compound, space group, case, method, remark, result
rutile GeO2, -, "stress-free, space group P42/mnm, the ideal rutile cell's axes a ≤ b", r2SCAN+rVV10, this method missed its lab check, soft-mode frequency along a 312 cm-1; soft-mode frequency along b 312 cm-1; soft-mode frequency along c 507 cm-1; soft-mode share of the ionic permittivity along a 0.83; soft-mode share of the ionic permittivity along b 0.83; soft-mode share of the ionic permittivity along c 1
OH-terminated α-cristobalite SiO2(101) bearing 4.9 single Si–OH groups per square nanometer, -, "Sn atom (in a molecule with no bond to the surface; bonded to 4 N) of intact adsorbed Sn(NMe2)4, coverage = 0.61/nm2", HSE06 ΔSCF on r2SCAN+rVV10 geometries, not checked against measurements, core-level Sn 3d5/2 binding-energy shift (relative to Sn bonded to 4 N in gaseous Sn(NMe2)4) 1.28 eV
gas-phase reaction CH3CCN(CH3)CH3 → CH3N(CH3)CCCH2 + H, -, -, r2SCAN+rVV10//PBE0-D3(BJ), not checked against measurements, reaction enthalpy at 298 K 335.0 kJ/mol
gas-phase dissociation Hf(OMe)4(NHMe2) → Hf(OMe)3(NHMe2) + OCH3, -, -, r2SCAN-D4//ωB97X-D3(BJ), not checked against measurements, bond dissociation energy at 0 K 4.90 eV
outward diffusion of B at the ferromagnetic Co(0001) surface, -, "2.1 B atoms/nm², from its most stable site up to 2.15 Å deep to that on the surface", rev-vdW-DF2, not checked against measurements, overall barrier (without zero-point energy) 1.56 eV; zero-point correction to the barrier -0.01 eV; rate prefactor (300 °C) 6.1e+12 s⁻¹
interstitial H in a-InGaZnO4 cooled at a rate of 3 K ps⁻¹, -, "N = 168 atoms, sample 4", r2SCAN + transition-state theory, "a learned potential made the glass; the activation energy is too high, to judge by measurements", "log10 of the defect's diffusivity in cm²/s (charge +1, at 100 °C) -17.5; log10 of the defect's diffusivity in cm²/s (charge +1, at 200 °C) -14.1; log10 of the defect's diffusivity in cm²/s (charge +1, at 300 °C) -11.8; log10 of the defect's diffusivity in cm²/s (charge +1, at 400 °C) -10.2"
gaseous tBu-dad, -, "name: 1,4-di-tert-butyl-1,4-diazabutadiene", r2SCAN-D4//ωB97X-D3(BJ), not checked against measurements, anion vertical detachment energy 0.74 eV
tetragonal SiTa2, "I4/mcm, No. 140", stoichiometric compound, PBEsol + transition-state theory with r2SCAN vibrations, the same calculation in r2SCAN missed its lab check on diffusion in compounds; a lower path may exist, Arrhenius activation energy at 300 °C of the net-transport (not tracer) diffusivity of whole formula units (in the basal plane) 6.51 eV; log10 of the net-transport (not tracer) diffusivity of whole formula units in cm²/s at 100 °C (in the basal plane) -86.6; log10 of the net-transport (not tracer) diffusivity of whole formula units in cm²/s at 300 °C (in the basal plane) -55.9; log10 of the net-transport (not tracer) diffusivity of whole formula units in cm²/s at 400 °C (in the basal plane) -47.4
cubic Cu, "Fm-3m, No. 225", "Ag_Cu-O_i pair, cell with 108 lattice sites, defect–defect distance 3.01 Å, 3 bridging host atoms, O 6-fold coordinated to Cu", PBEsol on rescaled r2SCAN geometries, not checked against measurements, binding energy (positive if they attract) 0.119 eV
"2L MoSe2 (R-type, AbA BcB → AbA CaC sliding)", -, "εxx = εyy = -1%, atomic planes listed from the bottom, A/B/C for anions and a/b/c for cations", r2SCAN+rVV10, not checked against measurements, lattice constant (fixed at the lone layer's with this strain) 3.269 Å; change in the electrostatic potential step (vacuum above minus below) 91.1 mV; switchable 2D polarization (half the magnitude of the change in the vertical dipole per area) 0.403 pC/m; interlayer binding energy 21.40 meV/Å²; sliding barrier 14.29 meV per unit cell; sliding barrier per area 1.544 meV/Å²
the gas-phase reaction WCl5Br → WCl5 + Br, -, -, a collision-limit estimate on CCSD(T)//PBE0-D3(BJ), not checked against measurements; spin-orbit coupling is treated only roughly, log10 of an upper bound on the high-pressure rate constant in s⁻¹ (200 °C) 2.2; log10 of an upper bound on the high-pressure rate constant in s⁻¹ (300 °C) 4.7; log10 of an upper bound on the high-pressure rate constant in s⁻¹ (400 °C) 6.5
amorphous 4:2:3 indium-gallium-zinc oxide, -, "O atom (bonded to 2 In and 1 Ga; 2.24 Å from the defect) at interstitial H (charge -1; as H on metal; nearest metals In at 1.8 Å, In at 2.0 Å, Ga at 2.1 Å, In at 2.6 Å and In at 3.5 Å)", HSE06 on r2SCAN geometries, such values missed their lab check; a learned potential made the glass; usually not the lowest form at this charge, quadrupole coupling C_Q of ¹⁷O 6.07 MHz
amorphous In2O3, -, "In atom (bonded to 5 O at 2.04 to 2.55 Å), defect-free, quenched sample 2", r2SCAN with semicore states, "such values missed their lab check, which had only other elements; a learned potential made the glass", quadrupole coupling C_Q of ¹¹⁵In 309 MHz
formation of the CO⁺/Fe(NO)2⁻ ion pair in electron collisions with free Fe(CO)(NO)2 molecules, -, -, B2GP-PLYP-D3(BJ)//ωB97X-D3(BJ), not checked against measurements, thermochemical threshold energy at 0 K 13.77 eV
bare TiN(100), -, "reaction Ru(EtCp)(dmpd) → Ru(EtCp)* + dmpd* (Ru(EtCp)(dmpd) = (2,4-dimethylpentadienyl)(ethylcyclopentadienyl)ruthenium) at a full inhibitor layer of acetic acid (bound by AcOH → C2H3O2* + ½ H2; 5.6 per nm²), less one molecule per cell,, 1.78 nm² cell, gas at 10 Pa", transition-state theory on optB88-vdW//r2SCAN+rVV10, "not checked against measurements; a product has no bond to the surface, and might desorb; from a constrained structure, not a true saddle; with estimated vibrations", log10 of the reverse rate constant in s⁻¹ (250 °C) -2.7
amorphous 5:1:6 indium-gallium-zinc oxide, -, "O atom (bonded to 4 Zn; 2.90 Å from the defect) at an O vacancy holding one H (charge -1; as H on metal; the missing O was bonded to 2 In and 2 Zn; nearest metals Zn at 1.8 Å, In at 2.0 Å, Zn at 2.3 Å, In at 2.7 Å and In at 3.7 Å)", DFT (r2SCAN), "not checked against measurements; a learned potential made the glass; it may ionize in a larger cell; metals trap two of the electrons, and in HSE06 such forms are almost never as stable as charge +1; without the cell's charged background, about 0.2 eV higher per unit of positive charge; with the core hole its sign may differ", initial-state O 1s binding-energy shift (relative to its element's mean in the defect-free film) 0.03 eV; initial-state O 1s binding-energy shift (relative to the same atom without the defect) -0.06 eV
Al-terminated C2/m CuAl(001) with one adsorbed F atom per cell, -, "cut with its top layer 0.22 Å above the next (Al) layer, termination variant 1, 146 Å² surface cell, cell with β = 125°", LAK + Boltzmann transport, the same calculation in r2SCAN missed its lab check on pure metals; the bare face reconstructs in this cell, "diffuseness 1 - p of electron scattering (share of drift momentum lost, 0 if specular) 0.604; added resistivity times thickness per surface of a thick film (averaged over current directions) 14.21 μΩ cm nm; added resistivity times thickness per surface of a thick film (current along [010]) 10.22 μΩ cm nm; added resistivity times thickness per surface of a thick film (current along [100]) 18.18 μΩ cm nm; diffuse-scattering cross-section per defect 4.8 Å²; rise in resistivity times thickness over the clean surface's, scaled to one defect per nm² 1.13 μΩ cm nm"
wurtzite-structure Al0.67Sc0.33N with 8.33% of its cation sites occupied by B, -, "(0001) growth plane, +1% biaxial strain, disorder represented by a single quasi-random Al28Sc16B4N48 supercell", DFT (r2SCAN), not checked against measurements, lattice constant a 3.280 Å; lattice constant c 4.878 Å
missing O atom near the interface of amorphous HfO2 with amorphous InGaZnO4, -, "site in the amorphous InGaZnO4 film, 5.1 Å off interface 1, bonds to 2 gallium, 1 indium and 1 zinc", TASK, one site in one model; one charge is only metastable; the defect moves or rebonds away from this site; not converged with the cell's size; a lower structure may be missing; the same calculation in HSE06 missed its lab check, transition level above valence band of amorphous InGaZnO4 (+2/+1) 3.72 eV
the gas-phase dissociative electron attachment e⁻ + Zr(OMe) → Zr⁻ + OCH3, -, -, PBE0-D3(BJ)//ωB97X-D3(BJ), not checked against measurements; an atom's spin-orbit lowering may be too small, thermochemical threshold energy at 0 K 4.10 eV
gas-phase insertion Si(CH3)3(N(CH3)2) + SiH2 → CH3N(CH3)Si(CH3)2SiH2CH3, -, -, ωB97X-D3(BJ), -, reaction entropy at 298 K and 1 bar -151.8 J/(mol K); zero-point contribution to the reaction enthalpy 15.7 kJ/mol
gas-phase protolysis Ir(EtCp)(cod) + HCOOH → Ir(HCOO)(cod) + EtCpH, -, "EtCpH: 1-ethylcyclopentadiene, cod: 1,5-cyclooctadiene", transition-state theory with Eckart tunneling on ωB97M-V//ωB97X-D3(BJ), this method missed its lab check on rates, "log10 of the reaction probability per collision (100 °C, high-pressure limit) -21.4; log10 of the reaction probability per collision (200 °C, high-pressure limit) -18.2; log10 of the reaction probability per collision (300 °C, high-pressure limit) -16.1; log10 of the reaction probability per collision (400 °C, high-pressure limit) -14.5"
bare monoclinic HfO2(-111), -, "reaction SiMe3(NMe2) → SiMe3* + NMe2* (dissociative adsorption), 1.31 nm² slab cell", r2SCAN+rVV10, -, Bader charge of the reacting Hf atom at the transition state 2.71 e; Bader charge of the reacting O atom at the transition state -1.47 e; Bader charge of the reacting Si atom at the transition state 3.00 e; Bader charge of the reacting N atom at the transition state -1.31 e
amorphous 1:3:6 indium-gallium-zinc oxide, -, "Ga atom (bonded to 4 O; 3.21 Å from the defect) at interstitial H (charge +1; as a hydroxyl; nearest metals Ga at 2.4 Å, Zn at 2.6 Å, Zn at 2.7 Å, Zn at 2.8 Å and Ga at 3.2 Å)", LAK on r2SCAN geometries, such values missed their lab check; a learned potential made the glass, quadrupole coupling C_Q of ⁷¹Ga 10.0 MHz